Formula	Case	Method	Remark	b(⁹¹Zr) (axial hf coupling, A∥ = a + 2b) [MHz]
monoclinic ZrO₂	O vacancy defect, charge +1, spin 1/2, on the O site with 3 Zr at a mean 2.09 Å, about C1 symmetry, nucleus: Zr with 6 O at 2.04 to 2.26 Å, 3.47 Å from the atom with the most spin	HSE06	hardly checked against measurements for such a metal; the orbital term is left out, and may be large; the isotropic part lacks core polarization	-10.3